amorphous mixed oxide of indium, gallium and zinc in the atomic proportions 5:1:6, O atom (bonded to 2 In and 2 Zn at 1.94 to 2.23 Å), defect-free, quenched sample 4; HSE06 on r2SCAN geometries (remark: such values missed their lab check; a learned potential made the glass); C_Q(¹⁷O): 1.65 MHz